First-principles data

We ran r2SCAN+rVV10 shifted to the HSE06 gap on monoclinic Cs1 S4 Ti1 Y1 (#11) and found that its threshold energy for direct absorption of 1 per micrometer is 3.25 eV, its calculated blueshift of the absorption onset from the bandgap is 0.16 eV, its threshold energy for direct absorption of 10 per micrometer is 3.38 eV, its optical absorption coefficient for vertical transitions at a wavelength of 589 nm is 0.00 per μm and its ideal PCE at 0.5 μm absorber thickness (direct transitions only) is 2.6 %.

We ran r2SCAN+rVV10 on monoclinic Ce1 Cs2 S6 Sm2 (#12) and found that its shortest Ce–S bond length is 2.73 angstrom, its shortest Sm–S bond length is 2.80 angstrom and its shortest Cs–S bond length is 3.51 angstrom.

When CaCe2Br6 (C2/m) is calculated with r2SCAN+rVV10, the b-axis hole effective mass is 2.9 m_e, the effective mass of holes at 3° to the a-axis is 3.4 m_e and the hole mass 3° off the ab-plane normal is 17 m_e.

We ran r2SCAN+U+rVV10 on rhombohedral Cl8 Co2 Rb1 Rh1 (#148) and found that its electron effective mass in the ab plane is 13 m_e and its electron mass parallel to the c-axis is 38 m_e.